First-principles data

According to PBEsol + Landauer transport, B at the Σ7 (321)[-111] symmetric tilt grain boundary in bcc Mo (interstitial, 1.08 solute atoms per nm²) (remark: the same calculation in r2SCAN missed its lab check on pure metals' clean boundaries; may not be converged) has a specific resistance added to the clean boundary's of -0.003 fΩ m², a specific resistance of 0.736 fΩ m², a mean electron reflection probability of 47.6 % and a Landauer conductance per area of 0.6465 ×10¹⁵ S/m².
At the PBEsol + Landauer transport level, the hcp Ru (101̄1)[12̄10] symmetrical tilt grain boundary containing Mg (occupying Ru lattice sites, 7.6 solutes per nm²) (remark: the same calculation in r2SCAN missed its lab check on pure metals' clean boundaries; may not be converged) shows a specific resistance added to the clean boundary's of 0.755 fΩ m², a specific resistance of 1.04 fΩ m², a mean electron reflection probability of 62.7 % and a Landauer conductance per area of 0.6035 ×10¹⁵ S/m².
According to r2SCAN + Landauer transport, Mg at the Σ13 (320)[001] symmetric tilt grain boundary in fcc Cu (substituting for Cu, 4.34 solute atoms per nm²) (remark: this method missed its lab check on pure metals' clean boundaries; may not be converged) has a specific resistance added to the clean boundary's of 0.044 fΩ m², a specific resistance of 0.162 fΩ m², a mean electron reflection probability of 15.9 % and a Landauer conductance per area of 0.9812 ×10¹⁵ S/m².